## cubic Hf6Ni7Ga8Al8 (Fm-3m)
DFT (PBE) results
a: 12.05 Å

## orthorhombic TaOS (Cmmm)
CHGNet 0.3.0 (machine-learned potential) results
shear modulus (VRH average): 35.54 GPa
Hill-averaged Young's modulus: 98.98 GPa
νH: 0.392
polycrystalline longitudinal elastic wave velocity vl: 4.940 km/s
isotropic aggregate VS: 2.079 km/s
Debye temperature ΘD from the average sound velocity: 281.2 K

## tetragonal ordered In0.8Al0.2As (I-4m2), -1.6% uniaxial strain along [100]
PBE+D3 results
mean atomic volume: 27.7 Å³/atom

## rhombohedral CoNiCu4 (R-3m)
MACE-MPA-0 (machine-learned potential) results
remark: without LO-TO splitting
top zone-centre optical mode: 235 cm⁻¹